Simulation summary

Compound & Symmetry & Case & Functional & Remark & Result \\
\hline
clean W(100) & - & one impact of a neutral 8 eV He atom, incident along the normal, on a line that passes 1.87 Å from W at the top and 1.94 Å from W at the top, slab at 0 K & r2SCAN molecular dynamics & one trajectory, not a mean & final kinetic energy of the remaining atoms after 113 fs 0.33 eV; increase in potential energy at the end of the 113 fs run 0.28 eV; cumulative energy removed by heat-bath damping at the end of the run (t = 113 fs) 0.01 eV \\
clean Si(111)-2×2 with adatoms & - & gain peak (mostly the umbrella of CH3 bonded to Si) in the infrared difference spectrum (after less before, reacting groups only, field normal to the surface, 20 cm-1 line width) of the step SiH3CH3(g) → SiH2CH3* + H* (at an adatom and the nearest rest atom (bare Si and bare Si)), 1.5 nm² cell & r2SCAN+rVV10 & not checked against measurements; this method's intensities are noisy on Si and Ge, and weak ones by twofold or more; the product may have lower forms & increase in infrared intensity per cell (equivalent single line of the same height) 1.0 km/mol \\
amorphous Al$_2$O$_3$ with a surface OH density of 7.2 nm⁻² & - & C atom (bonded to 3 H and Si; C-Si 1.85 Å) of intact adsorbed trimethyl(pyrrolidino)silane, adsorbate coverage of 0.90 per nm² & r2SCAN on r2SCAN+rVV10 geometries & one small patch, and a learned potential made the glass; the surface is metastable, as it has a lower form; a bond of the surface opens & ground-state q$_{Bader}$(C) -0.74 e; final-state partial charge on C from Bader analysis, including the charge of the core hole -1.46 e; increase in the adsorbate's Bader electron population with the core hole (an overestimate of the charge transfer) 0.09 \\
gas-phase TaI$_5$ + Al(C$_2$H$_5$)$_3$ ligand-exchange product complex before dissociation into Ta(C$_2$H$_5$)I$_4$ and Al(C$_2$H$_5$)$_2$I & - & singlet state & ωB97X-D3(BJ) & - & Al–I separation for the bond created by the reaction 2.63 Å; Al-I Mayer bond order (bond formed by the reaction) 0.64 \\
step in which adsorbed RuCl₂(CO)₃ and adsorbed H react to give adsorbed RuCl(CO)₃ and adsorbed HCl on Ru(0001) & - & - & r2SCAN+rVV10//rev-vdW-DF2 & this method puts whole depositions too far uphill & reaction energy at infinite separation of the adsorbed species 1.15 eV \\
hydroxylated ($\bar{1}$11) surface of monoclinic HfO$_2$ with 2.3 terminal and 2.3 bridging OH groups per nm² & - & N atom (bonded to 3 C; one of 2 alike) of intact adsorbed 1,3-dimethylimidazol-2-ylidene, adsorbate coverage of 0.76 per nm² & r2SCAN+rVV10 & - & shortest N–C bond length 1.37 Å; maximum N–C bond length 1.46 Å; vertical distance above the highest heavy atom of the adsorbate-free surface 1.6 Å \\
amorphous InZnO_x (In/Zn = 1/3) & - & O atom (neighbours Zn at 1.93 Å (which has 4 O), Zn at 1.95 Å (3 O), Zn at 1.95 Å (3 O), In at 2.22 Å (5 O); 2.48 Å from the defect) at an O vacancy (charge +1; the missing O was bonded to 1 In and 3 Zn; nearest metals Zn at 2.0 Å, Zn at 2.2 Å, In at 2.4 Å, Zn at 2.8 Å and Zn at 3.4 Å) & HSE06 on r2SCAN geometries & not checked against measurements; a learned potential made the glass; it may ionize in a larger cell; this form is never the stable one in HSE06 & oxygen-17 isotropic hyperfine coupling (HFC) -85.0 MHz; ¹⁷O hyperfine tensor eigenvalue closest to zero -73.0 MHz; intermediate-magnitude principal component of the oxygen-17 hyperfine interaction -74.0 MHz; ¹⁷O HFC tensor principal value of greatest magnitude -106 MHz \\
CoSi & P2$_1$3 & C$_\text{i}$ defect, in equilibrium with CH$_4$ and H$_2$ at 1 bar each, compound phases excluded & RPBE on rescaled r2SCAN geometries & not checked against measurements & log10 of the equilibrium concentration of dissolved C in atoms per host atom at 100 °C -63.4; log10 of the equilibrium concentration of dissolved C in atoms per host atom at 400 °C -32.8; log10 of the equilibrium concentration of dissolved C in atoms per host atom at 800 °C -18.3 \\